Calculated properties

vdW-DF-C09 predicts that K2NaLiSSe (space group Pmm2) (remark: without LO-TO splitting) has an ω$_{max}$(Γ) of 321 cm^-1. SevenNet-l3i5+D3(BJ) (machine-learned potential) gives BaCa3Te4 (space group Cmmm) (remark: without LO-TO splitting) an ω$_{max}$(Γ) of 195 cm^-1. HSE06 predicts that MgCd3S4 (space group R3m) (-1.5% biaxial strain in the (10-10) plane) (remark: without LO-TO splitting) has an ω$_{max}$(Γ) of 375 cm^-1. r2SCAN+D3(BJ) gives Sb$_{2}$Se$_{2}$Te (space group #160) (+2.4% uniaxial strain along [1-100], other dimensions held) (remark: without LO-TO splitting) an ω$_{max}$(Γ) of 191 cm^-1.